Computed values

Calculations on Na3SH in Pm-3m, #221 with SCAN+rVV10 yield an atomic volume of 17 A^3/atom.

With PET-OMat-S (machine-learned potential), we obtain for NbRh in P4/mmm a lowest ω_opt(Γ) (< 0 if imaginary) of 143.3 cm-1.

With BLYP, we obtain for Ba4SeTe3 in Pmmm, #47 a theoretical band-gap energy of 1.8 eV.

Calculations on TiMo3S4Te4 in P3m1 with LDA yield a density of states N(E) averaged over approximately EF ± 0.4 eV of 0.321 states/eV per atom.